First-principles data

At the r2SCAN level, tetragonal La3Ru2Zn (No. 123) shows an unscreened intraband plasma energy of 4.32 eV, a minimum principal-axis bare plasma energy ħω_p,min of 3.15 eV, a lowest plasmon energy of 11.01 eV, a solar-weighted absorptance of an optically thick sample of 41 %, a luminous transmittance of a 10 nm thick film of 20 % and a width of the hyperbolic frequency range of 0.00 eV.
According to r2SCAN, orthorhombic Co2SbY6 (No. 71) has a calculated energy band gap of 0.00 eV.
According to r2SCAN, tetragonal Ga2SbSr5 (No. 140) has an elastic stiffness C11 of 53.5 GPa, an elastic stiffness C12 of 16.0 GPa, an elastic stiffness C13 of 21.2 GPa, an elastic stiffness C33 of 37.8 GPa, an elastic stiffness C44 of 23.6 GPa and an elastic stiffness C66 of 23.7 GPa.
At the r2SCAN level, thiospinel CuTi2S4 (Fd-3m) shows a real part of the dielectric constant at a wavelength of 633 nm of 7.1 and an imaginary part of the dielectric function at 633 nm of 9.4.
According to r2SCAN, Ca6AgIn (I4/mmm) has an elastic stiffness C11 of 43.3 GPa, an elastic stiffness C12 of 12.5 GPa, an elastic stiffness C13 of 19.1 GPa, an elastic stiffness C33 of 30.7 GPa, an elastic stiffness C44 of 20.1 GPa and an elastic stiffness C66 of 14.7 GPa.
At the r2SCAN+U level, cubic CeFr2I6Li (No. 225) shows a ΔEf of -1.69 eV per atom.
At the r2SCAN+U level, LaSmCr2O8 (I-4m2) shows a volume of 14.4 A^3/atom.
At the r2SCAN+rVV10 shifted to the HSE06 gap level, monoclinic HgO4Re (No. 14) shows a lowest photon energy with direct absorption coefficient α_dir ≥ 1 μm⁻¹ of 3.60 eV, a calculated absorption onset energy minus bandgap of 0.00 eV, a lowest photon energy with direct absorption coefficient α_dir ≥ 10 μm⁻¹ of 3.71 eV, an optical absorption coefficient for vertical transitions at a wavelength of 589 nm of 0.00 per μm and an ideal solar cell efficiency η (thickness L = 0.5 μm, direct absorption) of 0.9 %.